Calculated properties

gas-phase ion-pair formation e⁻ + ScH(iPr)2 → ScH(iPr)⁺ + iPr⁻ + e⁻
functional: CCSD(T)//ωB97X-D3(BJ)
remark: not checked against measurements
0 K thermochemical limit for the reaction: 8.73 eV

gas-phase dissociative electron attachment e⁻ + AsMe2(OiPr) → AsMe(OiPr) + CH3⁻
functional: r2SCAN-D4//ωB97X-D3(BJ)
remark: not checked against measurements
0 K thermochemical limit for the reaction: 2.57 eV

process MoCl5(SH)(g) + e⁻ → MoCl4(SH)(g) + Cl⁺(g) + 2e⁻
functional: CCSD(T)//ωB97X-D3(BJ)
remark: not checked against measurements; some of this molecule's thresholds have a large triples correction
0 K thermochemical limit for the reaction: 14.04 eV

dissociative electron attachment to gas-phase TiF4(OH2) producing TiF4⁻ and H2O
functional: CCSD(T)//ωB97X-D3(BJ)
remark: not checked against measurements; some of this molecule's thresholds have a large triples correction
0 K thermochemical limit for the reaction: -1.14 eV

gas-phase ion-pair formation e⁻ + SiCl4(NHMe2) → SiCl4⁻ + HNMe2⁺ + e⁻
functional: CCSD(T)//ωB97X-D3(BJ)
remark: not checked against measurements
0 K thermochemical limit for the reaction: 7.92 eV

gas-phase dissociative ionization e⁻ + TiEt4 → TiEt3 + C2H5⁺ + 2 e⁻
functional: B2GP-PLYP-D3(BJ)//ωB97X-D3(BJ)
remark: not checked against measurements
0 K thermochemical limit for the reaction: 10.78 eV

gas-phase ion-pair formation e⁻ + Co(NMe2) → Co⁻ + NMe2⁺ (rearranged) + e⁻
functional: CCSD(T)//ωB97X-D3(BJ)
remark: not checked against measurements; a ground state's spin is unsure
0 K thermochemical limit for the reaction: 7.29 eV

gas-phase dissociative ionization e⁻ + Ti(OMe)4(NHMe2) → Ti(OMe)3(NHMe2)⁺ + OCH3 + 2 e⁻
functional: r2SCAN-D4//ωB97X-D3(BJ)
remark: not checked against measurements
0 K thermochemical limit for the reaction: 8.50 eV

the gas-phase dissociative electron attachment e⁻ + V(NtBu)F3 → V(NtBu)F2 + F⁻
functional: PBE0-D3(BJ)//ωB97X-D3(BJ)
remark: not checked against measurements; the double hybrid and the other functionals disagree
0 K thermochemical limit for the reaction: 1.71 eV

gas-phase dissociative ionization e⁻ + W(CO)4(NCMe) → W(CO)3(NCMe)⁺ + CO + 2 e⁻, NCMe: acetonitrile
functional: ωB97M-V//ωB97X-D3(BJ)
remark: not checked against measurements; far from the other functionals
0 K thermochemical limit for the reaction: 8.50 eV

gas-phase ion-pair formation e⁻ + LaCl3(PMe3) → LaCl2(PMe3)⁺ + Cl⁻ + e⁻
functional: B2GP-PLYP-D3(BJ)//ωB97X-D3(BJ)
remark: not checked against measurements
0 K thermochemical limit for the reaction: 7.06 eV

gas-phase ion-pair formation e⁻ + ScCl2(NHtBu) → ScCl(NHtBu)⁺ + Cl⁻ + e⁻
functional: CCSD(T)//ωB97X-D3(BJ)
remark: not checked against measurements
0 K thermochemical limit for the reaction: 7.63 eV

the gas-phase ion-pair formation e⁻ + S(OiPr)2 → S(OiPr)⁻ + OiPr⁺ (rearranged) + e⁻
functional: CCSD(T)//ωB97X-D3(BJ)
remark: not checked against measurements
0 K thermochemical limit for the reaction: 6.83 eV

gas-phase dissociative electron attachment e⁻ + AsH2(hmds) → AsH(hmds) + H⁻, hmds: bis(trimethylsilyl)amido
functional: PBE0-D3(BJ)//ωB97X-D3(BJ)
remark: not checked against measurements
0 K thermochemical limit for the reaction: 2.16 eV

the gas-phase dissociative electron attachment e⁻ + LaCl2(OEt) → LaCl(OEt)⁻ + Cl
functional: B2GP-PLYP-D3(BJ)//ωB97X-D3(BJ)
remark: not checked against measurements
0 K thermochemical limit for the reaction: 4.34 eV

the gas-phase dissociative electron attachment e⁻ + V(NtBu)H3 → V(NtBu)H2 + H⁻
functional: PBE0-D3(BJ)//ωB97X-D3(BJ)
remark: not checked against measurements; the double hybrid and the other functionals disagree
0 K thermochemical limit for the reaction: 1.56 eV

the gas-phase ion-pair formation e⁻ + BMe2Ph → BMe2⁺ + Ph⁻ + e⁻
functional: r2SCAN-D4//ωB97X-D3(BJ)
remark: not checked against measurements
0 K thermochemical limit for the reaction: 9.85 eV

gas-phase dissociative ionization e⁻ + MgCp(iPr) → MgCp + iPr⁺ + 2 e⁻
functional: CCSD(T)//ωB97X-D3(BJ)
remark: not checked against measurements
0 K thermochemical limit for the reaction: 9.68 eV

gas-phase dissociative ionization e⁻ + SbH2(NEt2) → SbH2⁺ + NEt2 + 2 e⁻
functional: ωB97M-V//ωB97X-D3(BJ)
remark: not checked against measurements
0 K thermochemical limit for the reaction: 10.59 eV

gas-phase dissociative ionization e⁻ + SeH(NHtBu) → SeH + NHtBu⁺ (rearranged) + 2 e⁻
functional: r2SCAN-D4//ωB97X-D3(BJ)
remark: not checked against measurements
0 K thermochemical limit for the reaction: 7.10 eV

gas-phase dissociative electron attachment e⁻ + LaCl3(NMe3) → LaCl2(NMe3) + Cl⁻
functional: r2SCAN-D4//ωB97X-D3(BJ)
remark: not checked against measurements
0 K thermochemical limit for the reaction: 2.02 eV

gas-phase ion-pair formation e⁻ + ScCl2(NEt2) → ScCl2⁻ + NEt2⁺ (rearranged) + e⁻
functional: ωB97M-V//ωB97X-D3(BJ)
remark: not checked against measurements; unsure, as CCSD(T) disagrees
0 K thermochemical limit for the reaction: 7.34 eV

NbF4⁻ formation by dissociative electron capture on gas-phase Nb(iPr)F4, with loss of neutral iPr
functional: PBE0-D3(BJ)//ωB97X-D3(BJ)
remark: not checked against measurements
0 K thermochemical limit for the reaction: 0.65 eV

the gas-phase dissociative electron attachment e⁻ + Co(CO)2(NO)(thf) → Co(CO)2(NO)⁻ + THF, thf: tetrahydrofuran
functional: PBE0-D3(BJ)//ωB97X-D3(BJ)
remark: not checked against measurements
0 K thermochemical limit for the reaction: -1.03 eV

gas-phase dissociative ionization e⁻ + Ru(vtms)(CO)4 → Ru(CO)4⁺ + SiMe3(vinyl) + 2 e⁻, vtms: vinyltrimethylsilane
functional: r2SCAN-D4//ωB97X-D3(BJ)
remark: not checked against measurements
0 K thermochemical limit for the reaction: 9.01 eV

gas-phase dissociative ionization e⁻ + Zr(NMe2)(OH)3 → Zr(OH)3 + NMe2⁺ (rearranged) + 2 e⁻
functional: CCSD(T)//ωB97X-D3(BJ)
remark: not checked against measurements
0 K thermochemical limit for the reaction: 9.48 eV

gas-phase ion-pair formation e⁻ + Ti(NMe2)2 → Ti(NMe2)⁻ + NMe2⁺ (rearranged) + e⁻
functional: PBE0-D3(BJ)//ωB97X-D3(BJ)
remark: not checked against measurements
0 K thermochemical limit for the reaction: 8.75 eV

the gas-phase ion-pair formation e⁻ + Sn(NMe2)3 → Sn(NMe2)2⁻ + NMe2⁺ (rearranged) + e⁻
functional: ωB97M-V//ωB97X-D3(BJ)
remark: not checked against measurements
0 K thermochemical limit for the reaction: 6.08 eV

the gas-phase dissociative ionization e⁻ + CoCp(PMe3) → CoCp⁺ + PMe3 + 2 e⁻
functional: r2SCAN-D4//ωB97X-D3(BJ)
remark: not checked against measurements
0 K thermochemical limit for the reaction: 9.03 eV

gas-phase dissociative ionization e⁻ + GaMe2(hmds) → GaMe2⁺ + hmds + 2 e⁻, hmds: bis(trimethylsilyl)amido
functional: ωB97M-V//ωB97X-D3(BJ)
remark: not checked against measurements
0 K thermochemical limit for the reaction: 10.03 eV

the gas-phase dissociative electron attachment e⁻ + FeCp(NH2) → FeCp + NH2⁻
functional: CCSD(T)//ωB97X-D3(BJ)
remark: not checked against measurements; a ground state's spin is unsure
0 K thermochemical limit for the reaction: 2.96 eV

the gas-phase ion-pair formation e⁻ + LaEt2(OH) → LaEt2⁺ + OH⁻ + e⁻
functional: B2GP-PLYP-D3(BJ)//ωB97X-D3(BJ)
remark: not checked against measurements
0 K thermochemical limit for the reaction: 8.26 eV